Crystal & Space group & Case & Theory & Remark & Result \\
\hline
[Sn(C$_5$H$_7$O$_2$)(OH)(H$_2$O)] in aqueous solution & - & distorted seesaw, singlet, ligand bound by 2 carbonyl O; ligand, in any protonation state: acetylacetonate & B3LYP-D4/C-PCM with no outer waters & - & largest harmonic wavenumber 3826 1/cm \\
amorphous In-Ga-Zn oxide (In:Ga:Zn = 2:3:1) & - & In atom (bonded to 6 O at 2.04 to 2.40 Å), defect-free, quenched sample 3 & LAK on r2SCAN geometries & such values missed their lab check, which had only other elements; a learned potential made the glass & ¹¹⁵In C_Q 229 MHz \\
orthorhombic YF3 & Pnma & interstitial P & DD-RSH-CAM & - & d$_{min}$(P–Y), q = -4 2.71 Å; d$_{min}$(P–Y), q = -5 2.67 Å \\
RhSi & Pnma, No. 62 & Cl at an interstitial site (Cl$_{\mathrm{i}}$), Cl takes a site of Si and pushes that atom out, under 1 bar of Cl2, if no compound forms & DFT (r2SCAN) & not checked against measurements & log10 of the equilibrium concentration of dissolved Cl in atoms per host atom at 100 °C -72.4; log10 of the equilibrium concentration of dissolved Cl in atoms per host atom at 400 °C -42.2; log10 of the equilibrium concentration of dissolved Cl in atoms per host atom at 800 °C -28.1 \\
insertion reaction WOCl$_4$ + GeH$_2$ → WO(GeH$_2$Cl)Cl$_3$ in the gas phase & - & - & ωB97X-D3(BJ) & - & length of the reacting W–Cl bond in the first reactant 2.28 Å; Mayer bond order in reactant 1 of the W–Cl bond involved in the reaction 1.10; Hirshfeld atomic charge on tungsten in reactant 1 0.69 e \\
reaction Ru(dmbd)(CO)3* + O* → Ru(CH3C(CH)C(CH2)CH3)(CO)3* + OH* on Ru(10-15) precovered with 5.9 O per nm² & - & 1.69 nm² cell, dmbd: 2,3-dimethylbutadiene & RPBE//rev-vdW-DF2 & the layer rearranges into a higher form than its reference, and a lower one may exist; the search may have missed a lower arrangement of the layer; the clean surface was searched harder than the layer; only an estimate, as no saddle converged; it binds differently on the clean surface; the clean surface's cell may differ in width & coverage-induced shift of the transition-state energy from its clean-surface value, both relative to the gas phase 3.03 eV \\
zinc blende gallium(III) phosphide & F4̄3m & technetium-on-gallium substitution, S = 1/2 center, net charge -1, symmetry ~C3v & r2SCAN on HSE06 geometries & - & summed spin population Σρ(Ga) 0.21 electrons; summed spin population Σρ(P) 0.30 electrons; summed spin population Σρ(Tc) 0.50 electrons \\
first-formed intermediate of Si-Si bond scission in Si(SiH$_3$)F$_2$-SiH$_3$ (cluster model of silicon) by HF$_2$⁻ in aqueous solution & - & 1 further explicit water, etchant at 1 mol/L, associative path; at this point: adduct & B3LYP-D4/C-PCM & - & Si(central)–Si(leaving) bond length 2.356 Å \\
a Si vacancy with added 4 H near the interface of Si4O5N2 on Si(001) & - & 1.0 Å into the Si from interface 1 & hybrid DFT (HSE06) & one site in one model; not checked against measurements & passivation reaction energy referenced to molecular H$_2$ (E$_F$ at Si mid-gap, negative = exothermic) -2.65 eV \\
bulk solid phase of ScF$_3$ & Pm-3m & etch reaction ScF3(s) + Hdmae(g) → ScF2(dmae)(g) + HF(g) (dmae = 2-dimethylaminoethoxide) & rev-vdW-DF2//r2SCAN+rVV10 & only r2SCAN+rVV10 has a lab check's verdict & net reaction energy per atom removed 2.83 eV \\
clean Au(111) & - & ordered monolayer of the sulfonic acid C12H26O3S (R-SO3H → RSO3* + ½ H2, R = dodecyl), 3.92 molecules per nm², 2 per cell & r2SCAN+rVV10 on rev-vdW-DF2 geometries & not checked against measurements; without the herringbone reconstruction & energy of reaction per attached molecule starting from the unfunctionalised substrate and the gas (negative if downhill) -1.16 eV; bare-substrate work function 5.30 eV \\
the reaction ZrF4* + Si* → ZrF3* + SiF* on Si-terminated ZrSi2(021) (axes c < a < b) & - & - & r2SCAN+rVV10//rev-vdW-DF2 & the same calculation in rev-vdW-DF2 missed its lab check; the saddle is only one stage's, and another may be higher; DFT didn't follow the whole path & E$_a$ relative to separately adsorbed reactants 0.77 eV \\
gaseous Sn(OMe) & - & name: methoxotin & binary-encounter-Bethe (BEB) theory on Hartree-Fock orbitals with an ωB97M-V threshold & this method missed its lab check & maximum of the total ionization cross section σ$_{ion}$(E) for electron collisions 8.79 Å² \\
beta-Ga$_2$O$_3$ & C2/m, No. 12 & Li–H complex (Li$_{\mathrm{Ga}}$–H$_{\mathrm{i}}$), on the Ga site with 4 O neighbours at a mean 1.84 Å, net spin 1 μB at charge 0 and 0 μB at charge -1 & HISS & the host also self-traps holes; such barriers missed their lab check, and real ones can be far lower & Marcus-theory energy barrier to hole capture, initial charge -1 0.05 eV \\
hexagonal La$_2$O$_3$ & - & substitutional Cr on the La site (Cr$_{\mathrm{La}}$), charge -1, spin 2, about C1 symmetry, nucleus: Cr with 4 O at 2.00 to 2.11 Å, part of the defect and with the most spin & DD-PBE0 on HSE06 geometries & - & site spin magnetisation (Voronoi-cell integration) 3.723 electrons \\
wurtzite CdS, space group P6₃mc (No. 186), doped with In at 2.78% of the Cd sites (5.5×10^20 cm^-3) & - & periodic array of neutral dopants, at the undoped r2SCAN+rVV10 lattice, no spin-orbit coupling & TASK on r2SCAN geometries & the same calculation in HSE06 missed its lab check & conductivity effective mass along c (pristine host, rigid-band model, same electron density) 0.366 m₀; optical effective mass for E ⊥ c (pure host, rigid bands, equal electron count) 0.413 m₀ \\
alpha-Al$_2$O$_3$ & - & C–Ga complex (C$_{\mathrm{Al}}$–Ga$_{\mathrm{Al}}$), charge +3, spin 1, about C1 symmetry, nucleus: Ga with 5 O at 1.84 to 2.11 Å, part of the defect, 3.36 Å from the atom with the most spin & r2SCAN on HSE06 geometries & the isotropic part lacks core polarization; in a test radical the isotropic part was over 25% off the all-electron value & ⁶⁹Ga isotropic hyperfine coupling -5.96 MHz; ⁶⁹Ga anisotropic hyperfine parameter b (A∥ = a + 2b) 0.35 MHz \\
(111) crystal plane of beta-phase PbF$_2$, as a surface & - & reaction Pb* + 2 F* + 2 Si(CH3)3(OCH3)(g) → Pb vacancy + Pb(OCH3)2(g) + 2 SiF(CH3)3(g) at a top Pb atom (originally bonded to 7 F), 1.35 nm² cell & r2SCAN+rVV10 & this method missed its lab check on which materials etch; may include a rearrangement of the surface; the vacancy's form may be peculiar to r2SCAN+rVV10 & net reaction energy per atom removed 2.74 eV \\
germanium at the Σ5 (210)[001] symmetric tilt grain boundary in fcc iridium & - & one solute atom per 0.83 nm² & DFT (PBEsol) & only its sign in r2SCAN was checked against measurements; the fracture surfaces are metastable & Rice-Wang strengthening energy per solute atom (positive = strengthening, negative = embrittling), solute in its most stable site on either fracture surface -1.49 eV \\
bare Co(0001) following chlorine adsorption, 19.0 × 10¹⁴ cm⁻² Cl added & - & reaction Cl(g) → Cl(surface), 0.63 nm² cell & RPBE//r2SCAN+rVV10 & r2SCAN+rVV10 missed its lab check; a lower structure may exist; a rebuilt layer, which a real surface needn't reach; its electronic state is in doubt & mean reaction energy between zero coverage and this coverage -2.27 eV \\
amorphous Ga-Zn oxide (Ga:Zn = 5:1) & - & O atom (bonded to 2 Ga and 1 Zn; 3.94 Å from the defect) at interstitial H (charge -1; as a hydroxyl; nearest metals Ga at 2.4 Å, Ga at 2.6 Å, Ga at 2.7 Å, Zn at 3.0 Å and Ga at 3.2 Å) & HSE06 on r2SCAN geometries & such values missed their lab check; a learned potential made the glass; metals trap two of the electrons & oxygen-17 quadrupolar coupling C_Q 4.65 MHz \\
cubic diamond (C) & - & Pd at a substitutional site (Pd$_{\mathrm{C}}$), charge -2, spin 1, about C3v symmetry, nucleus: Pd with 12 C at 1.88 to 2.56 Å, part of the defect and with the most spin & DD-PBE0 on HSE06 geometries & transition-metal guests' couplings missed their lab check; the orbital term is left out, and may be large & b(¹⁰⁵Pd) [A∥ = a + 2b] 20.4 MHz \\
RuO2 & P42/mnm & B trapped at a vacancy of O, B next to 4 O, including the vacancy's formation, B taken from α-rhombohedral B, removed O referred to the pure element & PBEsol on rescaled r2SCAN geometries & not checked against measurements; run without spin, though r2SCAN would give the crystal moments & dissolution energy neglecting zero-point vibrations 2.21 eV \\
HfSiO4 & I41/amd & Sc on Hf's site, charge 0, spin 1/2, about C1 symmetry, nucleus: O with 1 Si at 1.63 Å, 1 Sc at 2.17 Å and 1 Hf at 2.20 Å, 2.62 Å from the atom with the most spin & hybrid DFT (HSE06) & a lower, rearranged state exists; the sign means little, as η is near 1 & nuclear quadrupole coupling constant of ¹⁷O 3.19 MHz; η 0.96 \\